Computed values

Sc5AlN6 (space group C2/m, #12), (100) surface plane, 13.2 Å film
functional: r2SCAN
electron affinity (EA): 2.9 eV